{"formula": "thallium niobium fluoride (TlNbF₆)", "sg": "Fm3̄m, No. 225", "case": "nonmagnetic calculation", "xc": "r2SCAN+U", "density [g/cm³]": 3.26}